hydroxylated α-cristobalite SiO2(101) (4.9 single silanols/nm²), (cyclopentadienyl)tris(dimethylamido)hafnium adsorbed, supercell area of 1.63 nm² by transition-state theory on optB88-vdW//r2SCAN+rVV10 (remark: not checked against measurements) -> Arrhenius activation energy of molecular desorption at 250 °C 1.20 eV, log10 of the molecular desorption rate constant in s⁻¹ at 150 °C 5.4, log10 of the molecular desorption rate constant in s⁻¹ at 250 °C 8.2, log10 of the molecular desorption rate constant in s⁻¹ at 350 °C 10.0, log10 of the molecular desorption rate constant in s⁻¹ at 450 °C 11.3
clean TiN(100), MoO2Cl2 adsorbed on a full inhibitor layer of pyrrole (bound by pyrrole → C4H4N* + ½ H2; 3.9 per nm²), less one molecule per cell,, supercell area of 1.78 nm² by transition-state theory on r2SCAN+rVV10 (remark: not checked against measurements; with estimated vibrations) -> Arrhenius activation energy of molecular desorption at 400 °C 3.68 eV, log10 of the molecular desorption rate constant in s⁻¹ at 250 °C -16.3, log10 of the molecular desorption rate constant in s⁻¹ at 400 °C -8.4, log10 of the molecular desorption rate constant in s⁻¹ at 550 °C -3.4